{"formula": "4H-silicon carbide", "case": "B_C–O_i complex, 4H polytype, charge +1, Cs symmetry, local vibrational mode: the highest of 4, mainly a stretch of O-B", "xc": "r2SCAN", "Δω_harm (¹⁶O → ¹⁸O at the defect O) [cm⁻¹]": -24.3, "change in harmonic wavenumber when the defect's boron-11 atom is replaced by boron-10 [cm⁻¹]": 36.6}
{"formula": "diamond cubic silicon", "sg": "Fd-3m", "case": "Te_Si–F_i complex, charge +1, C3v symmetry, local vibrational mode: the only one, mainly a stretch of Si-F", "xc": "r2SCAN", "²⁸Si→³⁰Si isotope shift of the harmonic frequency for one Si atom 1.70 Å from the defect's F [cm⁻¹]": -7.0}
{"formula": "baddeleyite-type hafnia", "case": "In_Hf–N_O complex, charge +4, at a 3-fold site of O, C1 symmetry, local vibrational mode: the highest of 3, mainly a stretch of O-N", "xc": "r2SCAN", "remark": "its lab check passed, but had no case like this; the structure may be metastable in r2SCAN", "harmonic ¹⁴N → ¹⁵N isotope shift for the defect N atom [cm⁻¹]": -25.2, "harmonic wavenumber shift Δν for ¹⁸O-for-¹⁶O substitution at one oxygen atom 1.25 Å from the defect's nitrogen [cm⁻¹]": -30.4}
{"formula": "wurtzite gallium(III) nitride", "case": "O_N, charge +1, C3v symmetry, local vibrational mode: the highest of 2, 2-fold degenerate, in a phonon gap", "xc": "r2SCAN", "remark": "its lab check passed, but had no case like this", "Δω_harm (¹⁶O → ¹⁸O at the defect O) [cm⁻¹]": -21.5}
{"formula": "low quartz (silicon dioxide)", "case": "B_Si–Vac_O complex, charge +1, C1 symmetry, local vibrational mode: the 4th highest of 4, in a phonon gap", "xc": "r2SCAN", "remark": "its lab check passed, but had no case like this; may lie within the host's longitudinal optical band", "change in harmonic wavenumber when the defect's boron-11 atom is replaced by boron-10 [cm⁻¹]": 5.8}
{"formula": "corundum (aluminum oxide)", "case": "Vac_O–H_i complex, charge -1, C1 symmetry, local vibrational mode: the highest of 3, mainly a stretch of Al-H", "xc": "r2SCAN", "remark": "rough, as the stretch pulls hard on its neighbours", "harmonic frequency shift on replacing the defect's hydrogen with deuterium [cm⁻¹]": -636.0, "harmonic isotopic frequency ratio ω_H/ω_D (D substituted for the H atom of the defect)": 1.395}